formula  symmetry  system  theory  remark  result  observed
Cd3HgTe4  P-43m  -  HSE  doubtful: it includes the strain energy of another functional's geometry  energy of mixing from HgTe and CdTe in the F-43m structure 3.852 meV/atom  -
CoFe₃B₂(110)  Fmm2  film thickness 5.4 Å  GGA-PBE  -  density of states within about 0.2 eV of the Fermi level 0.795 states/eV per atom; spin polarisation near the Fermi level -43.35 %; largest spin moment on one atom 2.594 μB  -
ordered Mg₀.₄Cd₀.₆Te(11-20)  R3m  film thickness 4.6 Å  SevenNet-0 (machine-learned potential)  -  surface energy 0.17 J/m²  -
Pt₂ZrSe₆  P-3m1  P substitutional on Se (site 2 of 3), 1 out of 24  r2SCAN+D3(BJ)  -  density of states within about 0.4 eV of the Fermi level 0.184 states/eV per atom  -
ordered Al₀.₆₂₅In₀.₃₇₅N  Cm  -  GGA-PBE  -  density 4.926 g/cm³; mean distance to the nearest neighbour 1.951 Å; lattice constant a 11.43 Å; lattice constant b 6.560 Å; lattice constant c 5.319 Å; β of the conventional cell 90.25 °  -
anduoite (ruthenium diarsenide)  -  (100) slab, film thickness 10.9 Å  GGA-PBEsol  -  surface energy 2.30 J/m²  -
ZnCl₂ (zinc chloride)  R-3m  sheet, 4-layer-thick film  HSE06@PBE  -  calculated smallest direct gap 5.788 eV  -
Ga2AlP3  Imm2  neutral Ga interstitial, 30-atom cell, from the pure elements  GGA-PBE  doubtful: it includes the strain energy of another functional's geometry  defect formation energy 3.88 eV  -
GaB2As3  Imm2  (100) surface, 7.2 Å film  GGA-PBE  -  calculated band gap 0.50 eV  -
RuW  P-6m2  neutral Ru on the W site, 36-atom host supercell, Ru-rich regime  GGA-PBEsol  -  defect formation energy -0.44 eV  -
InScYN₃(11-20)  P3m1  film thickness 10.0 Å  GGA-PBE  doubtful: it includes the strain energy of another functional's geometry  surface energy 1.98 J/m²  -
HfSiC₂  P3m1  Al substitutional on Si (site 2 of 2), 1 out of 8  r²SCAN  doubtful: it includes the strain energy of another functional's geometry  substitution energy 0.96 eV  -
ordered In₀.₂Ga₀.₈Sb(11-20)  R3m  film thickness 8.8 Å  RPBE  doubtful: it includes the strain energy of another functional's geometry  surface energy 0.31 J/m²  -
wurtzite cadmium sulfide(10-10)  -  film thickness 7.2 Å  GGA-PBEsol  -  electron affinity 4.35 eV  CdS (P63mc): electron affinity 4.5 eV (n-type)
BiInNi₂  Pmn2₁  -  SevenNet-l3i5 (machine-learned potential)  without LO-TO splitting  top optical phonon 199 cm⁻¹  -
ZrNI (zirconium nitride iodide)  R-3m  neutral Zr vacancy, 24-atom simulation cell  r²SCAN  doubtful  net spin moment of the cell 1.907 μB  -